Computed values

orthorhombic SnZnAg$_2$Te$_2$S$_2$ [No. 42] by HSE06+SOC → a-axis Seebeck coefficient α$_a$ (undoped, T = 300 K) 55 uV/K, a-axis Seebeck coefficient α$_a$ (undoped, T = 600 K) 125 uV/K, a-axis Seebeck coefficient α$_a$ (undoped, T = 900 K) 146 uV/K, Seebeck coefficient along b at zero doping and T = 300 K -405 uV/K, Seebeck coefficient along b at zero doping and T = 600 K -247 uV/K, Seebeck coefficient along b at zero doping and T = 900 K -227 uV/K